Computed values

| Compound | Case | Functional | Remark | O 1s binding energy shift in the initial-state approximation, relative to the O mean in the pristine film [eV] | Initial-state O 1s core-level shift (CLS) from the same atom's binding energy in the pristine structure [eV] |
|---|---|---|---|---|---|
| amorphous In-Ga-O with In:Ga = 3:1 | O atom (bonded to 2 In and 1 Ga; 3.49 Å from the defect) at interstitial H (charge -1; as a hydroxyl; nearest metals In at 2.3 Å, In at 2.4 Å, In at 2.7 Å, In at 2.9 Å and In at 2.9 Å) | r2SCAN | not checked against measurements; a learned potential made the glass; metals trap two of the electrons, and in HSE06 such forms are almost never as stable as charge +1; without the cell's charged background, about 0.2 eV higher per unit of positive charge; with the core hole its sign may differ | -0.31 | -0.03 |
| amorphous In-Ga oxide (In:Ga = 1:2) | O atom (bonded to 1 In and 2 Ga; 2.78 Å from the defect) at an O vacancy (charge 0; the missing O was bonded to 3 In and 1 Ga; nearest metals In at 1.7 Å, Ga at 2.1 Å, In at 2.3 Å, In at 2.4 Å and Ga at 3.0 Å) | r2SCAN | not checked against measurements; a learned potential made the glass; with the core hole its sign may differ | 0.38 | 0.16 |
| amorphous Ga-Zn-O with Ga:Zn = 2:1 | O atom (bonded to 2 Ga and 1 Zn; 3.19 Å from the defect) at an O vacancy (charge +2; the missing O was bonded to 2 Ga and 1 Zn; nearest metals Ga at 1.9 Å, Ga at 2.0 Å, Zn at 2.0 Å, Zn at 3.2 Å and Ga at 3.3 Å) | r2SCAN | not checked against measurements; a learned potential made the glass; includes a lasting rearrangement of the glass; without the cell's charged background, about 0.2 eV higher per unit of positive charge; with the core hole its sign may differ | -0.11 | -0.05 |
| amorphous Ga-Zn-O with Ga:Zn = 5:1 | O atom (bonded to 2 Ga and 1 Zn; 3.74 Å from the defect) at an O vacancy (charge +2; the missing O was bonded to 3 Ga; nearest metals Ga at 1.8 Å, Ga at 2.4 Å, Ga at 2.6 Å, Ga at 2.9 Å and Ga at 3.3 Å) | r2SCAN | not checked against measurements; a learned potential made the glass; includes a lasting rearrangement of the glass; without the cell's charged background, about 0.2 eV higher per unit of positive charge; with the core hole its sign may differ | 0.31 | 0.20 |
| amorphous phase of In-Ga-Zn-O with 1:3:6 cation stoichiometry | O atom (bonded to 4 Zn; 3.01 Å from the defect) at an O vacancy (charge +2; the missing O was bonded to 1 Ga and 2 Zn; nearest metals Zn at 2.3 Å, Zn at 2.4 Å, Ga at 2.5 Å, Zn at 2.9 Å and Ga at 3.0 Å) | r2SCAN | not checked against measurements; a learned potential made the glass; without the cell's charged background, about 0.2 eV higher per unit of positive charge; with the core hole its sign may differ | -0.14 | 0.28 |
| amorphous In-Zn-O with In:Zn = 5:1 | O atom (bonded to 4 In; 3.63 Å from the defect) at an O vacancy holding two H (charge +2; as one H on metal and a hydroxyl; the missing O was bonded to 3 In; nearest metals In at 2.0 Å, In at 2.3 Å, In at 2.7 Å, Zn at 2.8 Å and In at 3.5 Å) | r2SCAN | not checked against measurements; a learned potential made the glass; without the cell's charged background, about 0.2 eV higher per unit of positive charge; with the core hole its sign may differ | 0.26 | 0.15 |
| amorphous In-Ga-Zn oxide (In:Ga:Zn = 2:3:1) | O atom (bonded to 2 Ga and 1 Zn; 3.19 Å from the defect) at an O vacancy (charge +2; the missing O was bonded to 2 Ga and 1 Zn; nearest metals Ga at 1.7 Å, Ga at 2.3 Å, Zn at 2.5 Å, Ga at 3.4 Å and Zn at 3.7 Å) | r2SCAN | not checked against measurements; a learned potential made the glass; includes a lasting rearrangement of the glass; without the cell's charged background, about 0.2 eV higher per unit of positive charge; with the core hole its sign may differ | 0.45 | -0.14 |
| amorphous phase of In-Ga-Zn-O with 1:2:1 cation stoichiometry | O atom (bonded to 2 Ga and 1 Zn; 3.17 Å from the defect) at an O vacancy with one H 3.5 Å away (charge -1; as H on metal; the missing O was bonded to 1 In and 2 Ga; the metals nearest to the vacant site are In at 1.5 Å, Ga at 1.7 Å, In at 2.6 Å, Ga at 2.9 Å and Ga at 3.2 Å) | r2SCAN | not checked against measurements; a learned potential made the glass; metals trap two of the electrons, and in HSE06 such forms are almost never as stable as charge +1; without the cell's charged background, about 0.2 eV higher per unit of positive charge; with the core hole its sign may differ | -0.56 | -0.39 |
| amorphous phase of In-Ga-Zn-O with 4:1:1 cation stoichiometry | O atom (bonded to 3 In and 1 Zn; 2.49 Å from the defect) at an O vacancy with one H 4.2 Å away (charge -1; as H on metal; the missing O was bonded to 1 In and 2 Ga; the metals nearest to the vacant site are Zn at 1.7 Å, In at 1.8 Å, In at 2.3 Å, In at 2.4 Å and Ga at 3.5 Å) | r2SCAN | not checked against measurements; a learned potential made the glass; metals trap two of the electrons, and in HSE06 such forms are almost never as stable as charge +1; without the cell's charged background, about 0.2 eV higher per unit of positive charge; with the core hole its sign may differ | 0.36 | 0.26 |
| amorphous phase of In-Ga-Zn-O with 3:1:1 cation stoichiometry | O atom (bonded to 3 In and 1 Zn; 3.61 Å from the defect) at an O vacancy holding one H (charge +1; as H on metal; the missing O was bonded to 2 In, 1 Ga and 1 Zn; nearest metals Ga at 1.8 Å, Zn at 2.3 Å, In at 2.6 Å, In at 2.9 Å and In at 3.1 Å) | r2SCAN | not checked against measurements; a learned potential made the glass; without the cell's charged background, about 0.2 eV higher per unit of positive charge; with the core hole its sign may differ | -0.03 | 0.01 |
| amorphous InGaZnO4 (cooled at 270 K/ps) | O atom (bonded to 2 In and 1 Ga; 3.38 Å from the defect) at an O vacancy with one H 4.6 Å away (charge +1; as H on metal; the missing O was bonded to 1 In and 3 Zn; the metals nearest to the vacant site are Zn at 1.9 Å, Zn at 2.3 Å, In at 2.6 Å, Zn at 2.9 Å and Ga at 3.2 Å) | r2SCAN | not checked against measurements; a learned potential made the glass; includes a lasting rearrangement of the glass; without the cell's charged background, about 0.2 eV higher per unit of positive charge; with the core hole its sign may differ | 0.08 | -0.17 |
| amorphous In-Zn-O with In:Zn = 1:3 | O atom (bonded to 2 In and 2 Zn; 3.24 Å from the defect) at an O vacancy holding one H (charge +1; as H on metal; the missing O was bonded to 3 In and 1 Zn; nearest metals In at 2.0 Å, In at 2.3 Å, Zn at 2.6 Å, In at 2.7 Å and In at 3.6 Å) | r2SCAN | not checked against measurements; a learned potential made the glass; without the cell's charged background, about 0.2 eV higher per unit of positive charge; with the core hole its sign may differ | -0.14 | 0.01 |